{"formula": "tetragonal barium magnesium silicide BaMg4Si3(112) surface", "sg": "#123", "xc": "DFT-r2SCAN", "surface energy σ [J/m2]": 0.88}
{"formula": "orthorhombic barium zinc oxide Ba3ZnO4(010) surface", "sg": "#62", "xc": "r²SCAN+rVV10", "surface energy σ [J/m2]": 0.71}
{"formula": "monoclinic silver zinc indium telluride AgZnInTe3(010) surface", "sg": "#8", "xc": "DFT-r2SCAN", "surface energy σ [J/m2]": 0.27}
{"formula": "monoclinic ordered Tl3Te1.5S0.5(310) surface", "sg": "#12", "xc": "r²SCAN+rVV10", "surface energy σ [J/m2]": 0.31}
{"formula": "orthorhombic Mg-Fe-Co compound MgFeCo(110) surface", "sg": "#74", "xc": "DFT-r2SCAN", "surface energy σ [J/m2]": 1.84}
{"formula": "hexagonal calcium cobalt phosphide Ca2Co12P7(11-20) surface", "sg": "#174", "xc": "DFT-r2SCAN", "surface energy σ [J/m2]": 1.89}
{"formula": "tetragonal CuIn3P2Se2(001) surface", "sg": "#115", "xc": "DFT-r2SCAN", "remark": "may be polar", "surface energy σ [J/m2]": 0.91}
{"formula": "monoclinic Ca2Si5N8(110) surface", "sg": "#9", "xc": "DFT-r2SCAN", "surface energy σ [J/m2]": 1.86}
{"formula": "tetragonal zirconium germanide Zr2Ge(312) surface", "sg": "#140", "xc": "DFT-PBEsol", "surface energy σ [J/m2]": 2.08}
{"formula": "HgGa2GeAs4", "sg": "I-42m", "case": "(211) surface", "xc": "r²SCAN+rVV10", "surface energy σ [J/m2]": 0.82}
{"formula": "orthorhombic sodium niobium oxide NaNb2O4(010) surface", "sg": "#57", "xc": "DFT-r2SCAN", "surface energy σ [J/m2]": 0.57}
{"formula": "orthorhombic Nb-V-Cr compound NbVCr(011) surface", "sg": "#74", "xc": "DFT-r2SCAN", "surface energy σ [J/m2]": 2.96}